First-principles data

r2SCAN meta-GGA run on indium monophosphide (F-43m), constant hydrostatic P = 4 GPa, tension ∥ [100], other σij relaxed, σ and ε referenced to the state under P alone (remark: past the first instability in r2SCAN) finished: distance between the In-P neighbours that the load stretches most (at 25% tensile strain) = 2.634 Å